With DFT-r2SCAN, we obtain for Zr2TiPt4Sb4 (I-42m) an electron effective mass in the ab plane of 0.29 m₀ and an electron effective mass along c of 0.85 m₀. Calculations on LaNd3Al4O12 (R32) with r2SCAN shifted to the HSE06 gap yield a static index of refraction (electronic only) of 2.00, an ε∞ of 3.99, a RI at 589 nm of 2.03, a static electronic birefringence of 0.026, a refractive-index anisotropy at 589 nm of 0.027 and an Abbe coefficient of 49. Calculations on CaZnInBr5 (C2/c, No. 15) with r2SCAN+rVV10 yield a Zn 3d orbital occupancy per atom of 10, a normalized first moment of the occupied Zn 3d projected density of states about the VBM of -6.27 eV, an In 5s orbital occupancy per atom of 2.0, a normalized first moment of the occupied In 5s projected density of states about the VBM of -2.03 eV, an In 5p orbital occupancy per atom of 0.8 and a Br 4p orbital occupancy per atom of 5.6. Calculations on La2PdSi (Amm2, No. 38) with DFT-r2SCAN yield a DOS(EF) of 0.48 per eV per atom. Calculations on La2MgCoZn (P4/mmm, No. 123) with DFT-r2SCAN yield an Im ε_inter at ħω = 3 eV of 11 and an Im ε_inter at ħω = 5 eV of 5.4. With DFT-r2SCAN, we obtain for CsRb2Al3F12 (R-3m, No. 166) an effective mass of electrons of 0.53 m₀. Calculations on InSb2S4Cl (C2/m, No. 12) with r2SCAN+rVV10 yield a hole effective mass along b of 0.94 m₀, a mh* (⊥ bc plane) of 0.99 m₀ and a c-axis hole effective mass of 4.6 m₀. With DFT-HSE06, we obtain for C7H7BrO2 (P21) a computed direct band gap of 5.85 eV and a computed Eg (with SOC) of 5.78 eV. With DFT-r2SCAN, we obtain for β-platinic oxide a DOS effective mass md* of the conduction band of 6.9 m₀, an effective density of states for electrons at T = 300 K of 4.5e+20 per cm³, an energy offset of the second conduction band from the first of 0.00 eV, an effective mass (holes) of 1.2 m₀, a valence band DOS mass of 4.1 m₀ and a valence-band effective DOS at 300 K of 2.1e+20 per cm³. Calculations on MgNiZn4 (Pmma) with DFT-r2SCAN yield an average partial charge on magnesium by Bader partitioning of 1.56 e, an average partial charge on nickel by Bader partitioning of -0.54 e and an average partial charge on zinc by Bader partitioning of -0.25 e. Calculations on KLi3Np2S6 (C2/m, No. 12) with r2SCAN shifted to the HSE06 gap yield a computed energy difference ΔE (absorption onset minus band gap) of 0.13 eV, a lowest photon energy with direct absorption coefficient α_dir ≥ 10 μm⁻¹ of 3.15 eV, a direct optical absorption coefficient α at λ = 589 nm of 0.00 per μm and a theoretical maximum power conversion efficiency of a 0.5 μm thick solar cell from direct absorption of 16.6 %. With r2SCAN+U shifted to the HSE06 gap, we obtain for RbFe(HPO3)2 (P63mc, No. 186) a static index of refraction (electronic only) of 1.68, an ε∞ of 2.81, a RI at 589 nm of 1.71, a static electronic birefringence of 0.063, a refractive-index anisotropy at 589 nm of 0.073 and an Abbe coefficient of 27. With DFT-r2SCAN, we obtain for Ti4Sb2N (I4/mmm, No. 139) a bare plasma frequency ωpl of 2.45 eV, an RMS Fermi velocity of 2.49 ×10⁵ m/s, a product of electrical resistivity ρ and carrier mean free path λ of 21.8 ×10⁻¹⁶ Ω m², a lowest plasma frequency ωp of 1.66 eV, a maximum plasma frequency of 2.76 eV and a ρ0λ along the best axis of 17.3 ×10⁻¹⁶ Ω m². With r2SCAN+rVV10 shifted to the HSE06 gap, we obtain for Sr3Pr2UP6 (C2/m, No. 12) a static index of refraction (electronic only) of 3.37, an ε∞ of 11.4, a RI at 589 nm of 3.78, a static electronic birefringence of 0.255, a refractive-index anisotropy at 589 nm of 1.451 and a lowest photon energy with direct absorption coefficient α_dir ≥ 1 μm⁻¹ of 1.27 eV. Calculations on FePt6Zn5 (Immm) with DFT-r2SCAN yield a computed Eg (with SOC) of 0.00 eV. Calculations on CaCuScTe3 (C2/m, No. 12) with r2SCAN+rVV10 yield an energy above the hull (EAH) of 83 meV per atom, a cohesive energy of the solid of 4.19 eV/atom, a density of 5.49 g/cm^3 and a formation energy with SOC of -1.168 eV/atom.